First-principles data

vdW-DF3-opt2 run on Hf2NbC3 (space group P-3m1), (10-10) surface, 8.4 Å film (remark: doubtful: the average over energy may be far from the value at the Fermi level itself, and can even change the other way) finished: DOS near EF (about ±0.2 eV) = 0.341 states/eV per atom
PBEsol run on (10-10) Ni2AgIn surface (space group P-3m1), d_slab = 14.6 Å finished: DOS near EF (about ±0.2 eV) = 0.722 states/eV per atom